DFT results

a-Si60N40 (ρ = 2.467 g/cm³) | r2SCAN+rVV10 (remark: a learned potential made the glass) | harmonic c_V at 500 K 0.923 kJ/(kg K) | harmonic c_V at 600 K 0.972 kJ/(kg K)
amorphous 63.3SiO2–13Al2O3–23.7MgO (mol%) | r2SCAN+rVV10 (remark: a learned potential made the glass) | harmonic c_V at 100 K 0.265 kJ/(kg K) | harmonic c_V at 150 K 0.429 kJ/(kg K) | harmonic c_V at 200 K 0.567 kJ/(kg K) | harmonic c_V at 250 K 0.681 kJ/(kg K) | harmonic c_V at 300 K 0.774 kJ/(kg K) | harmonic c_V at 400 K 0.910 kJ/(kg K)
a-Al0.46Ba0.2Mg0.19Si0.15O1.073N0.204 | r2SCAN+rVV10 (remark: a learned potential made the glass) | harmonic c_V at 500 K 0.703 kJ/(kg K) | harmonic c_V at 600 K 0.735 kJ/(kg K)
a-Ge19Te73Se8 | r2SCAN+rVV10 (remark: a learned potential made the glass) | harmonic c_V at 500 K 0.218 kJ/(kg K) | harmonic c_V at 600 K 0.218 kJ/(kg K)